CsH<sub>2</sub>KO<sub>2</sub> in #1 / SevenNet-0 (machine-learned potential) (remark: doubtful: the cell and its end members may not have kept one structure) / formation energy referenced to the Cmc21 phases of KHO and CsHO: 27.26 meV per atom